Computed values

With PBE, we obtain for monoclinic Li4CuFeO4 [P2/m] a mean atomic volume of 9.6 A^3/atom.